Crystal, Symmetry, Theory, Remark, Result
ordered Na₀.₇₅Li₀.₂₅O, #8, DFT (PBEsol), -, largest normal-mode wavenumber at the simulation cell's Brillouin-zone center 880.0 cm-1
ordered SnTe₀.₂₅Se₀.₇₅, #221, DFT (PBEsol), "doubtful: differences from other cells or methods may come from unequal k-meshes, smearings or other settings", largest normal-mode wavenumber at the simulation cell's Brillouin-zone center 115.8 cm-1
CaZn₃PS₂Cl, #71, SevenNet-0 (machine-learned potential), -, largest normal-mode wavenumber at the simulation cell's Brillouin-zone center 375.4 cm-1
Cd₂Hg₂SeTe₂S, #8, SevenNet-0+D3(BJ) (machine-learned potential), -, largest normal-mode wavenumber at the simulation cell's Brillouin-zone center 246.3 cm-1; ΔH_mix relative to Cd₂Hg₂SeTe₃ (P3m1) and Cd₂Hg₂SeS₃ (P3m1) 0.152 meV/atom
In3WO3F3, R3, PET-OMat-S (machine-learned potential), -, largest normal-mode wavenumber at the simulation cell's Brillouin-zone center 815.6 cm-1
Ti₃VN₂, #74, GFN1-xTB (tight binding), -, largest normal-mode wavenumber at the simulation cell's Brillouin-zone center 517.5 cm-1; ΔH_mix relative to Ti₂N (P42/mnm) and V₂N (P42/mnm) -449.1 meV/atom
Ag8Au2Sn2Bi3Sb, Fmm2, PET-MAD-S 1.6 (machine-learned potential), -, largest normal-mode wavenumber at the simulation cell's Brillouin-zone center 122.5 cm-1
MgCuAgGeO₄, #82, SevenNet-0 (machine-learned potential), -, largest normal-mode wavenumber at the simulation cell's Brillouin-zone center 675.8 cm-1
ordered Si₀.₇₅Ge₀.₂₅, #42, PET-MAD-S 1.6 (machine-learned potential), -, largest normal-mode wavenumber at the simulation cell's Brillouin-zone center 505.3 cm-1; ΔE_mix vs. I4/mmm Si and I4/mmm Ge 3.137 meV/atom
La2SeS, P4/mmm, PET-OMat-S (machine-learned potential), -, largest normal-mode wavenumber at the simulation cell's Brillouin-zone center 219.2 cm-1; ΔH_mix relative to LaS (Fm-3m) and LaSe (Fm-3m) 19.65 meV/atom
Ag₇Au₂Cu₆, #146, PET-MAD-S 1.6 (machine-learned potential), -, largest normal-mode wavenumber at the simulation cell's Brillouin-zone center 217.8 cm-1; ΔH_mix relative to Au₃Cu₂ (P-3m1) and Ag₃Cu₂ (P-3m1) -14.45 meV/atom
CsRbLiDyBr₆, #47, PET-OMat-S (machine-learned potential), -, largest normal-mode wavenumber at the simulation cell's Brillouin-zone center 189.7 cm-1
Na₃LiH₁₂Si₈O₂₄, #1, r2SCAN meta-GGA, -, largest normal-mode wavenumber at the simulation cell's Brillouin-zone center 3676 cm-1; ΔH_mix relative to NaH₃Si₂O₆ (Fdd2) and LiH₃Si₂O₆ (Fdd2) 0.262 meV/atom
ordered Mg₀.₇₅Zn₀.₂₅Te, #8, MACE-MPA-0 (machine-learned potential), -, largest normal-mode wavenumber at the simulation cell's Brillouin-zone center 257.3 cm-1
Ba₃SrSn₂O₈, #8, SevenNet-l3i5 (machine-learned potential), -, largest normal-mode wavenumber at the simulation cell's Brillouin-zone center 667.2 cm-1; ΔH_mix relative to Sr₂SnO₄ (Cmce) and Ba₂SnO₄ (Cmce) 11.19 meV/atom
Ru4CoIr7, C2, MACE-MPA-0 (machine-learned potential), -, largest normal-mode wavenumber at the simulation cell's Brillouin-zone center 194.3 cm-1; ΔH_mix relative to RuCo₂ (Immm) and RuIr₂ (Immm) -1.283 meV/atom